compound, symmetry, case, method, remark, result
an isolated pair of neutral He and Pt atoms, -, "lowest electronic state found, classical scattering by the repulsive part of the potential, by centre-of-mass energy", scalar-relativistic r2SCAN, not checked against measurements, momentum-transfer cross section (at 100 eV) 1.66 Å²; momentum-transfer cross section (at 300 eV) 0.908 Å²; momentum-transfer cross section (at 1000 eV) 0.401 Å²; momentum-transfer cross section (at 3000 eV) 0.161 Å²
diamond cubic Si, Fd-3m, "O-H pair (O_i–H_i), 0 charge state, S = 1/2, symmetry close to Cs", DD-PBE0 on HSE06 geometries, this charge is never the stable one; probably depends on the cell's size, net spin on all the H atoms 0.06 electrons; net spin on all the O atoms 0.01 electrons; net spin on all the Si atoms 0.93 electrons
CTi, Fm-3m, Co in an interstitial position (Co_i), r2SCAN meta-GGA, -, Bader charge of Co 0.26 e; magnetic moment of Co 1.20 μB; relaxation volume 17.1 Å³; shortest Co-C distance 1.91 Å; shortest Co-Ti distance 2.18 Å
"monoclinic (P21/c) HfO2 with Al on 12.5% of the cation sites and compensating vacancies on 3.12% of the O sites, with the dopants filling adjacent cation planes in turn, normal to the polar phase's a axis", -, "stress-free, Hf28Al4O62 cell", r2SCAN+rVV10, -, effective coordination number of Al 5.2; mean bond length of Al 1.909 Å; effective coordination number of Hf 6.6; mean bond length of Hf 2.118 Å; effective coordination number of O 3.3; mean bond length of O 2.088 Å
gaseous MoSCl, -, name: chlorosulfidomolybdenum, binary-encounter-Bethe (BEB) theory on Hartree-Fock orbitals with an ωB97M-V threshold, not checked against measurements; Hartree-Fock's electronic state may differ from DFT's, peak total electron-impact ionization cross section 11.3 Å²; electron energy at the peak of the ionization cross section 67 eV
bare c(4×4)β-reconstructed GaAs(001) surface, -, "reaction H2(g) → H* + H* (dissociative adsorption) at the two atoms of one dimer (bare As and bare As), mid-block dimer, 1.28 nm² periodic cell", RPBE//r2SCAN+rVV10, r2SCAN+rVV10 missed its lab check on barriers; other bonds change too, reverse barrier 0.86 eV
gas-phase reaction WCl5 + HF → WFCl4 + HCl, -, -, r2SCAN-D4//PBE0-D3(BJ), not checked against measurements; spin-orbit coupling is treated only roughly; the barrier from the reactants' complex may be much higher, "activation enthalpy at 298 K (one step, from separated reactants) -0.8 kJ/mol"
gas-phase dissociation pyrrole → C4H4N (SMILES C1=C[N]C=C1) + H, -, -, PBE0-D3(BJ)//ωB97X-D3(BJ), not checked against measurements, bond dissociation energy at 0 K 3.98 eV
borosilicate glass with four B to 15 Si (modelled as Si30B8O72), -, "reaction B-O + HF → B-F + H-O of one molecule with one B-O bond, at one 1.38 Å bond picked for a low product, with the attacked B bonded to 3 O, and the leaving O to 2 B at an angle of 130° to the bond, with the molecule beside it, before it reacts", r2SCAN+rVV10, the glass is a bond-switching model, Bader charge of the attacked B 2.43 e; Bader charge of the leaving O -1.62 e; Bader charge of the molecule's F -0.78 e; Bader charge of the transferred H 0.75 e
gas-phase electron-impact dissociative ionization IrHCl + e⁻ → H⁺ + IrCl + 2e⁻, -, -, CCSD(T)//ωB97X-D3(BJ), not checked against measurements, thermochemical threshold energy at 0 K 16.53 eV
4H-CSi, P63mc, "O-H pair (O_i–H_i), 4H polytype, charge +1, on the C site with 4 Si at 1.88 to 1.90 Å, atom: O with 1 C at 1.42 Å and 2 Si at 1.75 Å, part of the defect", r2SCAN ΔSCF, such values missed their lab check, core-level O 1s binding-energy shift (relative to O on C's site at charge +2) -0.17 eV; initial-state part of the O 1s shift (relative to O on C's site at charge +2) -1.08 eV; final-state (screening) part of the O 1s shift (relative to O on C's site at charge +2) 0.91 eV
Ru(0001) (clean surface), -, "C atom (bonded to 3 H and C; one of 2 alike) of intact adsorbed acetone, surface coverage 0.99 nm⁻²", r2SCAN+rVV10, -, shortest bond length C-H 1.09 Å; longest bond length C-H 1.10 Å; bond length C-C 1.50 Å; height above the adsorbate-free surface's top heavy atom 2.9 Å
Ba2HfO4 (Ruddlesden-Popper), -, "I4/mmm phase, no external stress", r2SCAN+rVV10, not checked against measurements, effective coordination number of Hf 6; largest displacement of Hf from its ideal site 0.00 Å; largest displacement of O from its ideal site 0.02 Å
"HfO2, tetragonal, S.G. P42/nmc, cation sites 3.12% In and 3.12% Ta", -, "fully relaxed, single Hf30InTaO64 SQS", HSE06 hybrid DFT, "not checked against measurements; the tetragonal cell is distorted, and is tetragonal only on average; the cell is held, and may deform if free", mean optical permittivity 4.43
amorphous In-Ga-Zn-O (In:Ga:Zn = 2:1:2), -, "O atom (bonded to 3 In and 1 Zn; 3.23 Å from the defect) at interstitial H (charge +1; as a hydroxyl; nearest metals Zn at 2.5 Å, Zn at 2.6 Å, In at 2.8 Å, Zn at 2.9 Å and Zn at 3.0 Å)", HSE06 on r2SCAN geometries, such values missed their lab check; a learned potential made the glass, quadrupole coupling C_Q of ¹⁷O 0.84 MHz
L12 Al3Sc, -, Ge dopant on a Sc site (Ge_Sc), RPBE, not checked against measurements, relaxation volume 2.5 Å³; slope of the formation energy with tensile biaxial strain in the (001) plane -21 meV/%; slope of the formation energy with tensile strain under uniaxial stress along [100] -8 meV/%
m-HfO2, -, "Ca dopant on a Hf site (Ca_Hf), BTE-RTA, T = 300 K, q = -2, n_def = 1e20 cm⁻³, carrier-phonon scattering not included", HSE06 (partly with r2SCAN force constants) + T-matrix and Boltzmann transport, the same calculation in r2SCAN missed its lab check on dopants that give free carriers; the defect's scattering is probably a little low; the host's anharmonic force constants fit less well than usual, phonon frequency (below which 50% of the heat is carried) 2.2 THz; phonon mean free path (below which 50% of the heat is carried) 43 nm
InGaZnO4, P2/m, "N on O's site, with its cations ordered, on the O site with 3 In + 1 Zn neighbours at a mean 2.12 Å, net spin 0 μB at charge +5 and 1 μB at charge +4", HISS, "it has rearranged away from the named sites; an unsure charge correction; from an extrapolated curve; such barriers missed their lab check, and real ones can be far lower", classical capture barrier from the configuration-coordinate curves (electron capture at charge +5) 0.40 eV
antiparallel-stacked PtSe2 bilayer in the AbC AcB configuration, -, "under -2% biaxial strain, stacking listed bottom to top, anions in uppercase", HSE06-D3(BJ) on r2SCAN+rVV10 geometries, not checked against measurements, electrostatic potential step (vacuum above minus below) 75.8 mV
"dissociative electron ionisation of isolated Mo(C4H6)(CO)4 (products: Mo(C4H6)(CO)3, CO⁺, 2 e⁻)", -, ligand: butadiene, ωB97M-V//ωB97X-D3(BJ), not checked against measurements, thermochemical threshold energy at 0 K 15.48 eV
gaseous FeBr2(CO)⁺, -, "sextet, cation of: dibromo(carbonyl)iron", ωB97X-D3(BJ), -, Hirshfeld charge on the Fe atom 0.56 e; Hirshfeld charge on each Br atom 0.07 e; Hirshfeld charge on the carbonyl ligand 0.29 e; Hirshfeld spin population on the Fe atom 3.95; Hirshfeld spin population on each Br atom 0.49; Hirshfeld spin population on the carbonyl ligand 0.07
Ti(CH3CH(CH3)O)2(NH2) adsorbed on N/Ti-terminated TiN(100), -, -, rev-vdW-DF2, -, net Bader charge on the adsorbate -0.21 e; work function change on adsorption (one adsorbate per 1.34 nm²) -0.55 eV; highest harmonic wavenumber of the adsorbate 3450 cm-1
Ti2AlN, P63/mmc, H migration by the interstitial mechanism, RPBE on rescaled r2SCAN geometries, not checked against measurements, migration barrier for diffusion in three dimensions (without zero-point energy) 2.78 eV; migration barrier for diffusion in three dimensions (with zero-point energy from r2SCAN) 2.86 eV
bare Mo(110) slab, -, "reaction MoO2Cl2 → MoO2Cl* + Cl* at a full inhibitor layer of trimethylamine (bound by NMe3 → C3H8N* + ½ H2; 3.3 per nm²), less one molecule per cell,, slab cell with a surface area of 1.54 nm²", r2SCAN+rVV10, not checked against measurements; an unconfirmed saddle; its electronic state is in doubt, transition-state energy (relative to the separated reactants) -4.92 eV